Calculated properties

Q: What does MACE-MPA-0 (machine-learned potential) give for Cu$_{3}$In intermetallic (I4/mmm)?
A: The volume per atom is 14.4 A^3/atom.